Simulation summary

At the ωB97M-V/C-PCM//B3LYP-D4 level, the reaction of Si(OH)3-OH with the H2PO4⁻ ion in water that breaks the Si-O bond (3 extra explicit H2O, [etchant] = 1 M, associative alternative to the lowest pathway found) (remark: this method missed its lab check) shows a ΔG‡ at 25 °C (maximum rise in G from the reactants or any prior minimum) of 55.4 kJ mol⁻¹.
At the LC-ωPBE-D3(BJ)/SMD//B3LYP-D4 level, the cleavage of the In–O bond by HF in water for the InF2(H2O)-OIn(OH)2(H2O) cluster model of In2O3 (3 additional explicit H₂O, etchant at 1 mol L⁻¹, path starting with binding of the new group at the metal center) (remark: this method missed its lab check; the metal has fewer neighbors than in many solids, so may react far more easily than its film; the metal may hold too few waters; ωB97M-V's barriers on metals are below measured ones; forms with a further bridge, which can be much lower, were left out) shows a ΔG‡ at 25 °C (maximum rise in G from the reactants or any prior minimum) of 48.1 kJ mol⁻¹ and a log10 of the pseudo-first-order Eyring rate constant per bond in s⁻¹ at 25 °C and 1 mol/L etchant of 4.4.
According to r2SCAN-D4/SMD//B3LYP-D4, Si–Cl bond cleavage in SiCl3-Cl by H2O in aqueous solution (associative reaction in pure water with 3 more waters included explicitly, alternative to the lowest route found) (remark: this method missed its lab check) has a ΔG‡ at 25 °C (maximum rise in G from the reactants or any prior minimum) of 49.4 kJ mol⁻¹.
At the PBE0-D3(BJ)/SMD//B3LYP-D4 level, the F⁻-induced scission of the Hf–O bond of HfF3-OSi(OH)3 (a model cluster for Hf silicate) in water (3 additional explicit H₂O, etchant at 1 mol L⁻¹, path starting with binding of the new group at the metal center) (remark: this method missed its lab check; rough, as its top isn't a saddle; the metal has fewer neighbors than in many solids, so may react far more easily than its film; the metal may hold too few waters; ωB97M-V's barriers on metals are below measured ones; forms with a further bridge, which can be much lower, were left out) shows a ΔG‡ at 25 °C (maximum rise in G from the reactants or any prior minimum) of 50.0 kJ mol⁻¹ and a log10 of the pseudo-first-order Eyring rate constant per bond in s⁻¹ at 25 °C and 1 mol/L etchant of 4.0.
According to LC-ωPBE-D3(BJ)/SMD//B3LYP-D4, the aqueous cleavage of the Hf-O bond of Hf(OH)3-OSi(OH)3 (a cluster model of a silicate of Hf) by HCl (3 further explicit waters, etchant at 1 mol/L, its parts already together, a path on which the metal first binds the new group) (remark: this method missed its lab check; rough, as its top isn't a saddle; the metal has fewer neighbors than in many solids, so may react far more easily than its film; the metal may hold too few waters; ωB97M-V's barriers on metals are below measured ones; forms with a further bridge, which can be much lower, were left out) has a ΔG‡ at 25 °C (maximum rise in G from the reactants or any prior minimum) of 71.3 kJ mol⁻¹ and a log10(k_Eyring/s⁻¹) per bond at 25 °C with 1 mol/L pre-associated etchant of 0.3.
According to LC-ωPBE-D3(BJ)/SMD//B3LYP-D4, the aqueous oxidation of the Si-C bond of Si(OH)3-CH3 (a cluster model of a low-k organosilicate) by peracetic acid (explicit solvation by 3 extra waters, 1 molar etchant, oxidation in more than one elementary step) (remark: this method missed its lab check) has a ΔG‡ at 25 °C (maximum rise in G from the reactants or any prior minimum) of 180.7 kJ mol⁻¹ and a log10 of the pseudo-first-order Eyring rate constant per bond in s⁻¹ at 25 °C and 1 mol/L etchant of -18.9.
At the r2SCAN-D4/SMD//B3LYP-D4 level, the aqueous cleavage of the Ga-O bond of Ga(OH)2(H2O)-OGa(OH)2(H2O) (a cluster model of Ga2O3) by H2PO4⁻ (3 further explicit waters, etchant at 1 mol/L, an alternative to the lowest path found, a path on which the metal first binds the new group) (remark: this method missed its lab check; the metal has fewer neighbors than in many solids, so may react far more easily than its film; the metal may hold too few waters; ωB97M-V's barriers on metals are below measured ones; forms with a further bridge, which can be much lower, were left out) shows a ΔG‡ at 25 °C (maximum rise in G from the reactants or any prior minimum) of 26.7 kJ mol⁻¹.
According to LC-ωPBE-D3(BJ)/SMD//B3LYP-D4, the aqueous cleavage of the Si-O bond of SiF3-OSiH3 (a cluster model of SiO2) by OH⁻ with N(CH3)4⁺ (3 further explicit waters, etchant at 1 mol/L, its parts already together, an alternative to the lowest path found, associative path) (remark: this method missed its lab check; rough, as a constrained structure stands in for a saddle) has a ΔG‡ at 25 °C (maximum rise in G from the reactants or any prior minimum) of 81.6 kJ mol⁻¹.